the intermediate in the aqueous oxidation of the Ge-Si bond of GeH2(OH)-SiH3 (a cluster model of SiGe) by H2O2 with F⁻, 3 further explicit waters, etchant at 1 mol/L, its parts already together, multistep oxidation; at this point: with the bond whole by B3LYP-D4/C-PCM -> Ge-Si distance (bond to the leaving group) 2.416 Å
the first transition state in the aqueous oxidation of the Ge-Si bond of Ge(OH)3-SiH3 (a cluster model of SiGe) by peracetic acid, 3 further explicit waters, etchant at 1 mol/L, multistep oxidation; at this point: Si-O forms, Ge-Si breaks and 3 H transfers by B3LYP-D4/C-PCM -> Ge-Si distance (bond to the leaving group) 2.442 Å, magnitude of the imaginary frequency 538 cm-1
silylation channel of the gas-phase GeH4 + Si2Cl6 reaction leading to GeH3SiCl3 + SiHCl3 by ωB97X-D3(BJ) -> Ge-Si distance (new bond in the first product) 2.35 Å, Ge-Si Mayer bond order (new bond in the first product) 0.97, Hirshfeld charge on the Ge in the first product 0.19 e, Si-H distance (new bond in the second product) 1.47 Å, Si-H Mayer bond order (new bond in the second product) 0.94, Hirshfeld charge on the Si in the second product 0.35 e
aqueous H3PO4-assisted hydrolysis intermediate for Ge-Si bond scission in the SiGe model cluster GeH(OH)2-SiH3, 3 further explicit waters, etchant at 1 mol/L, direct path with no adduct; at this point: with the bond broken and a new group on the center by B3LYP-D4/C-PCM -> Ge-Si distance (bond to the leaving group) 4.228 Å
third activated complex of the reaction in which an aqueous NH2O⁻ ion breaks the germanium–silicon bond of the SiGe model compound GeH2(OH)-SiH3, 3 further explicit waters, etchant at 1 mol/L, associative path; at this point: H transfer by B3LYP-D4/C-PCM -> Ge-Si distance (bond to the leaving group) 4.157 Å, magnitude of the imaginary frequency 1131 cm-1
fourth intermediate in the aqueous oxidation of the Ge-Si bond of Ge(OH)3-SiH3 (a cluster model of SiGe) by peracetic acid with HF, 3 further explicit waters, etchant at 1 mol/L, its parts already together, multistep oxidation; at this point: with the bond broken and nothing in its place by B3LYP-D4/C-PCM -> Ge-Si distance (bond to the leaving group) 4.477 Å